bare (-111) surface of monoclinic ZrO2, surface Zr atom (bonded to 6 O, and to S of the adsorbate; 1.1 Å below the adsorbate-free surface's top heavy atom) beside intact adsorbed MeSH, coverage 0.75 per nm²; HSE06 ΔSCF on r2SCAN+rVV10 geometries (remark: its lab check passed, but had no case like this; at best metastable, as a reacted form is lower; less sure for a transition metal in a compound); core-level Zr 3d5/2 binding-energy shift (relative to the substrate's own line): 0.09 eV